A sheet of BP (two layers, parallel, B over B) was studied in rev-vdW-DF2, where its interlayer binding energy of the bilayer equals 0.210 J/m^2.
NaAgCl2 (P4/nmm) (4 + 4 superlattice) was studied in PBEsol, where its mean atomic volume equals 20.9 Å³ per atom.
Within LDA, 3R-MoSSe (R3m, no. 160) (remark: doubtful: it includes the strain energy of another functional's geometry) is found to have an E_form of -0.90 eV atom⁻¹.
TiCoPtAl (Pmmm, no. 47) was studied in MACE-MPA-0 (machine-learned potential), where its E_form equals -0.71 eV atom⁻¹.
MoW3 (R-3m, no. 166) was studied in PBE, where its mean atomic volume equals 16.1 Å³ per atom.
Within PET-OMat-S (machine-learned potential), TaWCN (P3m1) (4 + 4 superlattice) is found to have a mean atomic volume of 13.1 Å³ per atom.
Within MACE-MPA-0 (machine-learned potential), ScInAlGaO6 (R3) (1 + 1 superlattice) is found to have an elastic modulus C44 of 73.71 GPa, an ω_max(Γ) of the simulation cell of 638.1 cm⁻¹, a Poisson's ratio (Voigt–Reuss–Hill average) of 0.286, a longitudinal acoustic velocity (polycrystalline average) of 7.092 km s⁻¹, a transverse wave speed c_T in a polycrystalline solid of 3.884 km s⁻¹ and a Debye temperature derived from elastic moduli of 583.8 K.
A two-dimensional (2D) nanosheet of PtSe2 (platinum diselenide) was studied in HSE06@PBE, where its electron affinity χ equals 4.12 eV.
A sheet of SnSb2Te4 (two layers, parallel, Te over Sb) was studied in HSE06@PBE, where its theoretical direct gap E_g,dir equals 0.641 eV.
MoWN2 (P3m1) (2 + 2 superlattice) was studied in PBEsol, where its crystal density equals 12.91 g/cm³, its ⟨d_NN⟩ equals 2.145 Å, its cell parameter a equals 2.833 Å, its c lattice constant equals 11.40 Å, its mean nearest-neighbour (NN) distance of molybdenum for a coordination number of 6 equals 2.171 Å and its mean nearest-neighbour (NN) distance of tungsten for a coordination number of 6 equals 2.168 Å.
MgCdTe2 (P-4m2, no. 115) was studied in HSE06@PBE, where its theoretical bandgap energy equals 2.26 eV.
Within PBEsol, AgCuNiSn (Pm, no. 6) is found to have a cell parameter a of 4.976 Å, a length of lattice vector b of 4.355 Å, a c lattice constant of 5.466 Å, a crystal density of 9.779 g/cm³, a ⟨d_NN⟩ of 2.648 Å and an interaxial angle β in the conventional cell of 90.92 deg.
A two-dimensional (2D) nanosheet of MoTe2 (molybdenum ditelluride) (parallel-stacked bilayer, Te on top of Te) was studied in LDA, where its interlayer binding energy of the bilayer equals 0.079 J/m^2.
Within r2SCAN, Ti2MoWCN (Pmm2, no. 25) (superlattice, 2/2 stacking) is found to have a mean nearest-neighbour (NN) distance of tungsten for a coordination number of 3 of 2.096 Å.
Within PBE+D3(BJ), a two-dimensional (2D) nanosheet of InSbTe3 (two monolayers stacked with a 180° twist, tellurium above antimony) (remark: doubtful) is found to have a valence band maximum below the vacuum level of 4.51 eV.
Within PBEsol, ZrTaN2 (C2/m, no. 12) is found to have an E_form of -1.59 eV atom⁻¹.